Calculated properties

[DFT-PBEsol] OsO2 (osmium dioxide) in P42/mnm, tetragonal, +5.4% shear strain between [110] and [001] (remark: doubtful: the average over energy may be far from the value at the Fermi level itself, and can even change the other way): density of states within about 0.2 eV of the Fermi level = 0.518 states/eV per atom
[r2SCAN-L] Al1 B1 N1 P1 in Pmm2, orthorhombic: density of states within about 0.2 eV of the Fermi level = 0.158 states/eV per atom, mean Fermi velocity = 8.437 10⁵ m/s